{"formula": "ScTiNi2Sn2", "sg": "R3m", "case": "(01-12) surface, ending in ScTi over 2 Ni and, on the other side, ending in 2 Sn over 2 Ni", "xc": "r2SCAN", "averaged surface energy E_surf [J m-2]": 1.63, "mean direction-averaged surface stress (tensile positive) [N/m]": 0.3}
{"formula": "orthorhombic Si2N2O", "case": "Co_i diffusion, charge state 0, unpaired electrons: 1", "xc": "HSE06", "migration energy along [0 0 1] [eV]": 0.53}
{"formula": "MgBe2Se3", "sg": "Cc", "case": "(33-1) surface, ending in Se over MgBe2Se, from the bulk band edges", "xc": "r2SCAN", "CBM depth below vacuum [eV]": 3.08}
{"formula": "Ag2HgGeS4", "sg": "I-42m, tetragonal", "case": "mercury antisite on the silver site (Hg_Ag), growth conditions most conducive to defect formation", "xc": "r2SCAN with HSE06 band edges", "formation energy with the Fermi level at midgap [eV]": -0.07}
{"formula": "CaMgOS (1 0 0)", "sg": "Pca21, orthorhombic", "case": "terminated by Mg over O, from the bulk band edges", "xc": "r2SCAN", "CBM depth below vacuum [eV]": 1.72}
{"formula": "Sr3Ga3Ge2SbO14", "sg": "P321, trigonal", "case": "neutral germanium vacancy (V_Ge), at the Ge-rich extreme", "xc": "r2SCAN", "formation enthalpy [eV]": 9.11}
{"formula": "In6WO12 (0001)", "sg": "R-3, rhombohedral", "case": "terminated by 3 O over 3 O and 3 In, from the bulk band edges", "xc": "r2SCAN", "valence band maximum below the vacuum level [eV]": 7.32}
{"formula": "CsAs2Se3", "sg": "Pnma", "case": "Sb on Se's site, site 4c at 0.09 0.25 0.59, in the growth that favours it most", "xc": "r2SCAN+rVV10 with HSE06 band edges", "formation energy at the VBM for charge state +3 [eV]": 0.80, "formation energy at the VBM for charge state +2 [eV]": 0.60, "formation energy at the VBM for charge state +1 [eV]": 1.00, "formation energy at the VBM for charge state 0 [eV]": 1.79, "formation energy at the VBM for charge state -1 [eV]": 2.63}
{"formula": "ZB InP", "case": "sulfur–vacancy complex (S_P–V_In)", "xc": "HSE06", "remark": "S_P–v_In can rearrange into a lower defect; v_In(0) can rearrange into a lower defect; the host may rearrange around v_In(0); v_In can rearrange into a lower defect", "binding energy E_b for neutral defects (> 0 is attractive) [eV]": 1.67}
{"formula": "Cu6SnWSe8", "sg": "F-43m, cubic", "case": "tungsten-site niobium (Nb_W)", "xc": "r2SCAN with HSE06 band edges", "(0/1-) CTL above the VBM [eV]": 0.17, "(0/1-) CTL below the CBM [eV]": 0.88}
{"formula": "β-Ga2O3", "case": "F_i diffusion, charge state -1", "xc": "CCSD(T) embedded in RPA+", "remark": "this method missed its lab check", "migration energy along the [0 1 0] direction [eV]": 0.59}
{"formula": "low-pressure Mg3BN3", "case": "nitrogen-site carbon (C_N), site 4e, (x, y, z) = (0, 0, 0.08), μ limit with the lowest defect E_form", "xc": "r2SCAN with HSE06 band edges", "remark": "further charges may be stable", "formation energy at the VBM for charge state 0 [eV]": 1.70, "formation energy at the VBM for charge state -1 [eV]": 2.58}